Compound; Space group; Theory; Result
TiAl2Si; I4/mmm; PBEsol; volume 14.7 Å³ per atom
CaInTeI2; P-3m1; r²SCAN+rVV10; "hole mass in the heaviest direction 8.09 mₑ; holes' distance to the next band at their edge 0.76 eV; electrons' least distance to the next band, among the states near their edge 0.84 eV; holes' least distance to the next band, among the states near their edge 0.72 eV; mean electron mass within the layers 0.17 mₑ"